DFT results

clean RuAl(110) with adsorbed ZrCl4 (molecularly adsorbed at 1.00 per nm²) was studied in r2SCAN+rVV10, where its deformation energy of the surface equals 0.34 eV, its deformation energy of the adsorbate equals 3.34 eV, its interaction energy of the deformed adsorbate and surface equals -6.59 eV, its nonlocal dispersion term of the adsorption energy equals -0.73 eV, its zero-point energy change on adsorption equals 0.00 eV and its highest harmonic wavenumber of the adsorbate equals 288 cm-1.